1. CH3CH2CH* dissociation to CH3CH2C* + H* at the (100) surface of rhodium: rev-vdW-DF2 (remark: this method missed its lab check) barrier height from the adsorbed reactant to the transition state 0.06 eV
2. reaction OH* → H* + O* on Al/Rh-terminated RhAl(110) precovered with 8.9 O per nm², 1.01 nm² cell: r2SCAN+rVV10//rev-vdW-DF2 (remark: the same calculation in rev-vdW-DF2 missed its lab check on clean surfaces' barriers; the surface itself rearranges; the barrier may be too high, as the path starts above the reactants' lowest state; the layer rearranges into a higher form than its reference, and a lower one may exist; may include a further rebuilding of the surface) barrier height from the adsorbed reactant to the transition state 1.87 eV